DFT results

Calculations on Ta3W13 (Amm2) (under uniaxial strain of +2% in the [010] direction) with PET-MAD-S 1.6 (machine-learned potential) yield an average volume per atom of 16.4 Å3/atom.